compound & symmetry & theory & remark & highest optical phonon frequency at Γ [cm^-1] \\
\hline
RuCoAl & Cmcm & PET-OMat-S (machine-learned potential) & without LO-TO splitting & 397 \\